Hf6Ga2Al in P-62m; DFT (r2SCAN); volume per atom: 20 Å^3/atom
In₂TiV in P4/mmm; DFT (r2SCAN); volume per atom: 19 Å^3/atom
AuCaCuSi₂ in I4̄m2; DFT (r2SCAN); volume per atom: 17 Å^3/atom
La₄S₂SbTe in Imma; r2SCAN+rVV10; volume per atom: 30 Å^3/atom